DFT results

According to r2SCAN, Zn solute at the bcc Mo Σ5 (001) twist grain boundary (most stable site, one solute atom per 0.99 nm²) has a minimum Zn-Mo distance from the solute of 2.56 Å, a Bader charge on the Zn solute atom of -0.34 e and a volume of the Voronoi polyhedron around the Zn solute of 15.6 Å^3.

At the r2SCAN-D4//ωB97X-D3(BJ) level, the gas-phase dissociation AlCl(NEt2) → AlCl + NEt2 (remark: not checked against measurements) shows a bond dissociation energy (BDE) at 0 K of 1.98 eV.

At the CCSD(T)//ωB97X-D3(BJ) level, the loss of Cl⁻ from ScCl3(NH3) on gas-phase electron attachment to leave neutral ScCl2(NH3) (remark: not checked against measurements) shows a minimum energy thermochemically required for the reaction at 0 K of 1.96 eV.

According to ωB97M-V/SMD//B3LYP-D4, the second intermediate species in Si–N bond rupture via H3PO4 attack on Si(NH2)2F-N(SiH3)2 (a molecular model of silicon nitride) in water (3 further explicit waters, etchant at 1 mol/L, associative path; at this point: adduct) has a Wiberg bond index of the Si–N bond to the leaving group of 0.72, an IAO charge on the central Si atom of 1.85 e, an IAO charge on the leaving N of -1.34 e and a Wiberg bond index (WBI) for the new Si-O bond of 0.69.

At the ωB97M-V//ωB97X-D3(BJ) level, the unimolecular gas-phase decomposition of SeH(CF3) to SeH + CF3 (remark: not checked against measurements) shows a bond dissociation energy (BDE) at 0 K of 2.74 eV.

At the rev-vdW-DF2//r2SCAN+rVV10 level, the reaction SiH2I2 → SiH2I* + I* at a full inhibitor layer of aniline (bound by aniline → C6H6N* + ½ H2; 5.4 per nm²), less one molecule per cell, on clean Cu(111) (1.48 nm² cell) (remark: not checked against measurements; the top may be a constrained point on the way into the layer) shows an E_TS relative to the separated reactants of 0.08 eV.

According to r2SCAN on r2SCAN+rVV10 geometries, a C atom (in C9H24HfN3; bonded to 3 H and N; one of 3 alike) of the adsorbed product of the step O-H* + Hf(NEtMe)4 → O-Hf(NEtMe)3* + HNEtMe on OH-terminated amorphous SiO2 (4.1 OH nm⁻²) (coverage 0.69 per nm²) (remark: one small patch, and a learned potential made the glass; the surface is metastable, as it has a lower form; the product may have lower forms) has a Bader atomic charge q(C) in the electronic ground state of 0.40 e, a Bader charge of C with the core hole (hole charge included) of -0.74 e, a Bader electron gain ΔN of the adsorbate in response to core ionization (overestimates the transferred charge) of 0.09 and a max–min spread in initial-state C 1s chemical shifts among like atoms of 0.36 eV.

According to HSE06 on r2SCAN+rVV10 geometries, a 5-layer stack of WS2 in AbA CaC BcB CaC AbA stacking (sites lettered from the bottom, anions in capitals) (remark: not checked against measurements) has a CB edge position (K point) vs. top vacuum level of -3.901 eV, a wavefunction weight on layer 1 from the bottom at the conduction band edge E_c of 0.00 %, a wavefunction weight on layer 2 from the bottom at the conduction band edge E_c of 0.00 %, a wavefunction weight on layer 3 from the bottom at the conduction band edge E_c of 100 %, a wavefunction weight on layer 4 from the bottom at the conduction band edge E_c of 0.00 % and a wavefunction weight on layer 5 from the bottom at the conduction band edge E_c of 0.00 %.

According to LAK ΔSCF on r2SCAN geometries, a Ga atom (with a share of the trapped electrons; neighbours O at 1.86, 1.89 and 1.90 Å; nearest metal In at 2.64 Å; 2.92 Å from the defect) at an O vacancy holding one H (charge -1; as H on metal; the missing O was bonded to 2 In and 1 Ga; nearest metals In at 1.8 Å, In at 2.2 Å, Ga at 2.9 Å, Ga at 3.2 Å and Ga at 3.2 Å) in amorphous In-Ga mixed oxide with a molar In-to-Ga ratio of 2:1 (remark: not checked against measurements; a learned potential made the glass; it may ionize in a larger cell; metals trap two of the electrons, and in HSE06 such forms are almost never as stable as charge +1; without the cell's charged background, about 0.2 eV higher per unit of positive charge) has a core-electron binding energy shift ΔCEBE of Ga 2p from the Ga mean in the defect-free film of -0.76 eV.

At the r2SCAN+rVV10 level, polar orthorhombic (Pca21) ZrO2 with Ti on 6.25% of the cation sites ((001) film at +3% biaxial strain, one quasi-random Zr30Ti2O64 cell) shows an average Bader charge of Ti of 2.35 e, an average Bader charge of Zr of 2.69 e and an average Bader charge of O of -1.34 e.

At the r2SCAN+rVV10//rev-vdW-DF2 level, H loss from cyclo[CH2CH2CH2CH2CH2CH2CH2CH2]* to the surface, giving cyclo[CH2CH2CH2CH2CH2CH2CH2CH]* + H*, on Ir(211) (remark: the same calculation in rev-vdW-DF2 missed its lab check) shows a forward activation barrier from the adsorbed reactant of 0.30 eV and a saddle-point energy with respect to the gaseous reactant of -0.98 eV.

At the r2SCAN+rVV10 level, atomic Cl adsorbed on chlorinated α-Al2O3(0001), with 5.1 terminal Cl and 5.1 bridging OH per nm² (coverage 0.73 per nm²) shows an E_def,surf of 0.27 eV, an interaction energy of the deformed adsorbate and surface of -1.12 eV, an E_c^nl contribution to E_ads of -0.17 eV, a ΔZPVE upon adsorption of 0.02 eV and a top harmonic vibrational wavenumber of the adsorbate of 171 cm⁻¹.

At the ωB97X-D3(BJ) level, gaseous Ru(EtCp)Et(CO)2⁺ (doublet, cation of: dicarbonyl(ethyl)(ethylcyclopentadienyl)ruthenium) shows a Ru partial atomic charge (Hirshfeld) of 0.43 e, a Hirshfeld partial charge on the C5H4Et ligand of 0.35 e, a charge on the ethyl moiety from Hirshfeld population analysis of 0.05 e, a minimum Hirshfeld charge on a single CO ligand of 0.08 e, a highest q_Hirshfeld among the carbonyl ligands of 0.09 e and a Hirshfeld ρ_s(Ru) of 0.51.

According to PBEsol + Kubo-Greenwood, a random distribution of Al on the Ir sublattice of IrAl (Pm-3m, #221) (2.8 per 100 lattice sites, or 6% of the Ir sites, atoms at rest, averaged over directions) (remark: not checked against measurements; over 15% unsure, as the sampled cells differ; the extrapolation to zero broadening is over 20% unsure; spin-orbit coupling, which is left out, would probably raise it) has a residual resistivity ρ_0 of 48.0 μΩ cm and a concentration-normalised residual resistivity of the defects of 17 μΩ cm per % of sites.

According to r2SCAN + Boltzmann transport, hcp Ru(10-11) with a flat, clean surface (cut with its top layer 1.71 Å above the next, primitive surface cell) (remark: this method missed its lab check) has a 1 - p (0 for a specular surface) of 0.435, a surface-scattering contribution to the resistivity–thickness product per surface, thick-film limit, averaged over current directions of 3.92 μΩ cm nm, a resistivity size-effect coefficient per surface, Δρ × t, thick-film limit, transport along [1-210] of 3.68 μΩ cm nm, a resistivity size-effect coefficient per surface, Δρ × t, thick-film limit, transport along [10-1-2] of 4.16 μΩ cm nm, a drift-momentum loss fraction 1 − p on electron scattering, as calculated before relaxation (specular = 0) of 0.470 and an excess resistivity × film thickness per surface, thick-film limit, assuming completely diffuse surface scattering of 9.01 μΩ cm nm.

At the r2SCAN level, Ti at the coincidence interface of Ru(0001) with Ti-terminated TiN(111) (one solute atom per 1.01 nm², matched at 16:13 surface cells, rotated by 13.9°, TiN strained by 0.3% and 0.3%) (remark: not checked against measurements; an idealized interface, with no sites tried inside the TiN; the conductor would break within itself first) shows a free-surface segregation energy, solute on the TiN fracture surface, referenced to a substitutional site in bulk ruthenium (negative if bound) of 1.60 eV.